DFT results

transition-state theory on r2SCAN+rVV10 predicts that the reaction O-H* + WCl5 → O-WCl4* + HCl at a full inhibitor layer of bis(dimethylamino)dimethylsilane (bound by SiMe2(NMe2)2 + H* → SiC4H12N* + C2H7N; 2.1 per nm²), less one molecule per cell, on OH-terminated amorphous SiO2 (4.1 OH nm⁻²) (surface cell area 1.45 nm², p = 10 Pa) (remark: not checked against measurements; one patch of a glass that a learned potential made; the reference layer relaxed to a lower form; the slab has a lower form; with estimated vibrations) has an activation energy for reaction out of the adsorbed state from the Arrhenius equation at 400 °C of 1.04 eV, a log10 of the forward prefactor in s⁻¹ at 400 °C, with the adsorbed state as the initial state of 13.2, a base-10 logarithm of the unimolecular rate constant from the adsorbed state in s⁻¹ at 400 °C of 5.4, a log10 of the rate constant of the reverse reaction in s⁻¹ at 400 °C of 9.3 and a log10 of the fraction of impinging molecules that react at 400 °C of -5.4.